Calculated properties

| formula | symmetry | system | method | remark | result |
|---|---|---|---|---|---|
| Ge4SeS3 | Pm, monoclinic | - | PBEsol | doubtful: it includes the strain energy of another functional's geometry | formation energy -0.3 eV per atom |
| Ti2N2O | Cmc2_1, orthorhombic | biaxially strained by -2% in the (100) plane | rSCAN | - | computed smallest valence-to-conduction band gap at the same k-point 2.497 eV |
| HfTiSi4 | Amm2, orthorhombic | biaxially strained by +3% in the (001) plane | PBE | - | longest Si–neighbour distance in the first coordination sphere 2.816 angstrom; strain perpendicular to the (001) plane -2.254 % |
| TlAlSSe | R3m, rhombohedral | biaxially strained by +0.75% in the (0001) plane | PET-OMat-S (machine-learned potential) | - | E_strain 0.720 meV/atom; mean biaxial stress (tension positive) 0.687 GPa |